DFT results

At the revPBE0 level, GeSiC₂ (P6̄m2) (+1.5% strain along the [11̄00] axis, no transverse cell relaxation) shows a calculated smallest direct gap of 3.054 eV.
At the SevenNet-l3i5 (machine-learned potential) level, In₂GaNAs₂ (P3m1) (remark: without LO-TO splitting) shows a maximum zone-center phonon frequency (no LO-TO splitting) of 452 cm-1.
At the r²SCAN level, Tl₂ZrBr₆ (C2/m) shows a hole effective mass (harmonic mean over directions) of 1.471 m0.
At the HSE level, Sn₂SiGeO₈ (I4̄m2) shows a calculated smallest direct gap of 3.673 eV.
At the LC-ωPBE+SOC level, MgGeP2 (I-42d) (+1.5% shear strain between [100] and [001]) shows a lowest Γ-point phonon frequency excluding acoustic modes (imaginary reported as negative) of 126.8 cm-1.
At the HSE level, SrLaIr₂P₂ (P3̄m1) (remark: without LO-TO splitting) shows a maximum zone-center phonon frequency (no LO-TO splitting) of 334 cm-1.
At the M06-SX level, TiSi₃C₄ (Pmm2) shows a calculated bandgap energy of 2.26 eV.
According to r²SCAN, Fr₂CsK₃Cl₆ (C2/m) has a formation energy from the elements of -2.20 eV per atom.